DFT results

HSE06 + one-dimensional multiphonon theory predicts that Si on C's site next to interstitial H in 4H-SiC (space group P63mc) (on the quasi-cubic site of C, net spin 1 μB at charge 0 and 0 μB at charge -1, in a metastable form at charge 0) (remark: one charge is never the lowest (negative U); other routes probably dominate; such values missed their lab check badly, and real capture can be far faster) has a direct multiphonon capture cross-section at 300 K (electron capture at charge 0) of 9.5e-23 cm², a direct multiphonon capture cross-section at 150 K (electron capture at charge 0) of 5.5e-23 cm², a direct multiphonon capture cross-section at 450 K (electron capture at charge 0) of 2.8e-22 cm², a direct multiphonon capture coefficient at 300 K (electron capture at charge 0) of 1.9e-15 cm³/s, an activation energy of the capture cross-section near 300 K (electron capture at charge 0) of 0.05 eV and a direct multiphonon capture cross-section at 300 K (hole capture at charge -1) of 1.2e-20 cm².